Simulation summary

Within PBEsol, a neutral Ir-site vacancy in RuIr<sub>3</sub>Co<sub>3</sub> (P6<sub>3</sub>/m) (28-atom cell) (remark: doubtful) is found to have a M<sub>tot</sub> per cell of 13.5 Bohr magnetons.
Within MVS, a Ru-for-Fe substitution in Sr<sub>3</sub>HfFe<sub>2</sub>O<sub>9</sub> (P-3m1) (1 in 6) is found to have a M<sub>tot</sub> per cell of 22 Bohr magnetons.
Within PBEsol, a Nb-for-Ti substitution in MgZrTiO<sub>5</sub> (Cmc2<sub>1</sub>) (1 in 6) (remark: doubtful: two programs disagree under PBEsol) is found to have a M<sub>tot</sub> per cell of 1 Bohr magnetons.
Within r2SCAN+D3(BJ), a Bi-for-Se substitution (3-fold site) in TiSe<sub>5</sub> (Cmcm) (3.33% Bi) (remark: doubtful: the moment doesn't fit the electron count, so bands are partly filled on this k-mesh) is found to have a M<sub>tot</sub> per cell of 0.667 Bohr magnetons and a largest atomic spin magnetic moment of 0.155 Bohr magnetons.
A Ge-for-Cu substitution in chalcopyrite CuBSe<sub>2</sub> (1 in 10) was studied in GAM, where its M<sub>tot</sub> per cell equals 0.926 Bohr magnetons and its largest atomic spin magnetic moment equals 0.211 Bohr magnetons.
A neutral Mn-on-P antisite defect in MnVP<sub>2</sub>O<sub>8</sub>F<sub>2</sub> (P-1) (28-atom cell) was studied in r2SCAN+rVV10, where its M<sub>tot</sub> per cell equals 10 Bohr magnetons and its largest atomic spin magnetic moment equals 3.420 Bohr magnetons.
Within r2SCAN+rVV10, a Ga-for-Fe substitution in Cs<sub>4</sub>FeO<sub>3</sub> (P-1) (1 in 4) is found to have a M<sub>tot</sub> per cell of 13 Bohr magnetons and a largest atomic spin magnetic moment of 3.300 Bohr magnetons.
Within r2SCAN+D3(BJ)-ATM, a Se-for-F substitution in RbH<sub>2</sub>OF (Pnma) (1 in 8) is found to have a M<sub>tot</sub> per cell of 1 Bohr magnetons and a largest atomic spin magnetic moment of 0.484 Bohr magnetons.
Within r2SCAN, a Re-for-vanadium substitution in α-V<sub>2</sub>O<sub>5</sub> (1 in 8) is found to have a M<sub>tot</sub> per cell of 2 Bohr magnetons and a largest atomic spin magnetic moment of 0.606 Bohr magnetons.
A Re-for-Mg substitution in wolframite-type MgMoO<sub>4</sub> (1 in 4) was studied in PBEsol, where its M<sub>tot</sub> per cell equals 1 Bohr magnetons and its largest atomic spin magnetic moment equals 0.776 Bohr magnetons.
A neutral Zr-site vacancy in CuZrI<sub>6</sub> (C2) (32-atom cell) was studied in B1WC, where its M<sub>tot</sub> per cell equals 2 Bohr magnetons and its largest atomic spin magnetic moment equals 0.341 Bohr magnetons.
Within r2SCAN, neutral interstitial N in Sc<sub>2</sub>InN<sub>3</sub> (Pmmm) (24-atom cell) is found to have a M<sub>tot</sub> per cell of 1 Bohr magnetons and a largest atomic spin magnetic moment of 0.193 Bohr magnetons.
Mo substituting for P in AgCu2PS4 (Pmn21) (1 in 4) was studied in r2SCAN+D3(BJ), where its M<sub>tot</sub> per cell equals 1 Bohr magnetons and its largest atomic spin magnetic moment equals 0.637 Bohr magnetons.
Within HSE06, a Ti-for-Mn substitution (site 2 of 3) in VMn<sub>3</sub>Se<sub>6</sub> (R3) (1 in 9) (remark: not the ground state) is found to have a M<sub>tot</sub> per cell of 39.03 Bohr magnetons and a largest atomic spin magnetic moment of 4.170 Bohr magnetons.
A neutral As vacancy (site 4 of 4) in In5Ga3P3As5 (Pmm2) (32-atom cell) was studied in r2SCAN (remark: doubtful: the moment doesn't fit the electron count, so bands are partly filled on this k-mesh), where its M<sub>tot</sub> per cell equals 0.852 Bohr magnetons and its largest atomic spin magnetic moment equals 0.092 Bohr magnetons.
A Zn-for-Ge substitution in orthorhombic MgGeN<sub>2</sub> (1 in 8) was studied in LAK, where its M<sub>tot</sub> per cell equals 2 Bohr magnetons and its largest atomic spin magnetic moment equals 0.372 Bohr magnetons.
Within HISS, a neutral Ti-site vacancy in a sheet of Hf<sub>2</sub>TiS<sub>6</sub> (36-atom cell) (remark: doubtful) is found to have a M<sub>tot</sub> per cell of 4 Bohr magnetons.
Se substituting for Cl in Cs2NaUCl6 (Fm-3m) (16.7% Se) was studied in PBEsol+U, where its M<sub>tot</sub> per cell equals 2 Bohr magnetons and its largest atomic spin magnetic moment equals 2.108 Bohr magnetons.
A neutral Ca-site vacancy in CaGa<sub>2</sub>O<sub>4</sub> (Fd-3m) (28-atom cell) was studied in r2SCAN, where its M<sub>tot</sub> per cell equals 2 Bohr magnetons and its largest atomic spin magnetic moment equals 0.478 Bohr magnetons.
Within MGGAC, a neutral I-site vacancy in SrCaNI (P6<sub>3</sub>mc) (32-atom cell) is found to have a M<sub>tot</sub> per cell of 1 Bohr magnetons and a largest atomic spin magnetic moment of 0.015 Bohr magnetons.
Within PBEsol, a neutral Cu-site vacancy (next to 6 Cu and 8 Ti) in Ti<sub>4</sub>MoCu<sub>3</sub> (P4/mmm) (32-atom cell) (remark: doubtful) is found to have a M<sub>tot</sub> per cell of 6.721 Bohr magnetons.
Within HSE06+D3(BJ), an As-for-Se substitution (next to 1 V and 2 Zr) in ZrVSe<sub>4</sub> (P2/m) (12.5% As) is found to have a M<sub>tot</sub> per cell of 1.984 Bohr magnetons and a largest atomic spin magnetic moment of 1.750 Bohr magnetons.
An In-for-Mg substitution (site 2 of 2) in Mg<sub>3</sub>V<sub>2</sub>O<sub>8</sub> (Cmce) (1 in 6) was studied in PBEsol, where its M<sub>tot</sub> per cell equals 1 Bohr magnetons and its largest atomic spin magnetic moment equals 0.239 Bohr magnetons.
Within MVS, a neutral P-site vacancy in Ba<sub>3</sub>Sb<sub>2</sub>P (P-62m) (36-atom cell) (remark: doubtful: the moment doesn't fit the electron count, so bands are partly filled on this k-mesh) is found to have a M<sub>tot</sub> per cell of 0.750 Bohr magnetons and a largest atomic spin magnetic moment of 0.018 Bohr magnetons.